First-principles data

When a surface Ga atom (bonded to 4 O, and to O of the adsorbate; 1.9 Å below the adsorbate-free surface's top heavy atom) beside the adsorbed product of the step OH* + MeSO3H → O3SMe* + H2O on hydroxylated β-Ga2O3(010) (5.8 terminal OH/nm², 5.8 bridging OH/nm²) (coverage 0.73 × 10¹⁴ cm⁻²) is calculated with r2SCAN+rVV10 (remark: the product may have lower forms), the smallest bonded Ga–O distance is 1.86 angstrom, the longest Ga–O bond length is 2.02 angstrom and the bond length between surface Ga and adsorbate O is 1.93 angstrom.